DFT results

With PBEsol+DMFT at 600 K, paramagnetic, we obtain for high-temperature tetragonal lanthanum cuprate (double counting: following, kelvin: 600) a paramagnet's largest lasting local moment along one axis by DMFT of 0.8 μB and a largest instantaneous local moment along one axis by DMFT of 0.92 μB. Calculations on Na2NiIO6 (P1) (double counting: following, kelvin: 600) with PBEsol+DMFT at 600 K, paramagnetic yield a paramagnet's largest lasting local moment along one axis by DMFT of 1.0 μB and a largest instantaneous local moment along one axis by DMFT of 1.35 μB.